Simulation summary

At the DFT (r2SCAN) level, PdLuGe (Imm2) shows a magnetic moment of 0.0 μB per atom.
At the r²SCANh level, LiPbGaF6 (P312) shows a V/N of 13 Å³/atom.
At the DFT (r2SCAN) level, La2Ni3Si5 (Ibam) shows a V/N of 16 Å³/atom.
According to DFT (r2SCAN), SnScCu2Se4 (Pm) (non-spin-polarized) has a calculated bandgap of 0.0 eV.
According to hybrid DFT (HSE06), RuP3 (C2/c) has a V/N of 15 Å³/atom.
At the DFT-PBE level, NaLiB2F8 (P-3m1) shows a V/N of 12 Å³/atom.
At the DFT (r2SCAN) level, Mn2Au (P6222) shows a density ρ of 10.63 g cm⁻³, an E_compound − E_competing phases of 114 meV per atom, an E_coh of 3.52 eV/atom and a total density of states (TDOS) at EF of 0.52 per eV per atom.
At the DFT-PBE level, Li2SiO3 (C2/c) shows a magnetic moment of 0.0 μB per atom.
At the r²SCAN+U level, CoBaO3 (Pbcm) shows a density ρ of 5.30 g cm⁻³ and an E_compound − E_competing phases of 124 meV per atom. Experiment gives CoBaO3 (BaNiO3 type, P63/mmc) a density of 6.1 g/cm³.
At the DFT (r2SCAN) level, SnCaBa (P-62m) shows a magnetic moment of 0.0 μB per atom.
At the r²SCAN+rVV10 level, Cs3As (P63/mmc) shows a magnetic moment of 0.0 μB per atom.
At the DFT (r2SCAN) level, CrMnSrO4 (P21/m) shows a heat of formation of -2.5 eV/atom.
At the r²SCAN+rVV10 level, ZrNCl (P213) shows a heat of formation of -1.9 eV/atom.
At the r²SCAN+rVV10 level, TaSiAs (P4/nmm) shows a bulk modulus B of 174 GPa.
According to hybrid DFT (HSE06), CuAsF6 (R-3m) has a calculated bandgap of 3.2 eV.
According to r²SCAN+rVV10, Li2SiTeO6 (R3) has a calculated bandgap of 4.4 eV.
At the RPBE level, Ta3MgH5 (Cm) (compare: mixture) shows a RPBE equilibrium volume of 9.76 Å³/atom and a RPBE formation energy of -0.096 eV/atom.
At the DFT (r2SCAN) level, MnPdP (P-62m) shows a density ρ of 7.34 g cm⁻³, an E_compound − E_competing phases of 18 meV per atom, an E_coh of 4.11 eV/atom and a total density of states (TDOS) at EF of 0.30 per eV per atom.
At the DFT (r2SCAN) level, CuTlBr4 (P4/m) shows a heat of formation of -0.4 eV/atom.
At the DFT (r2SCAN) level, CdZr (P4/mmm) shows a bulk modulus B of 89 GPa.
At the DFT (r2SCAN) level, CuRhSrP2 (P4/nmm) shows a V/N of 18 Å³/atom.
According to DFT-PBEsol, Be3Ir (I4/mmm) has a magnetic moment of 0.0 μB per atom.
According to HSEsol, Cd2BaP2 (I4/mmm) has a V/N of 24 Å³/atom.
At the DFT (r2SCAN) level, LiNdS2 (R-3m) shows a heat of formation of -2.0 eV/atom.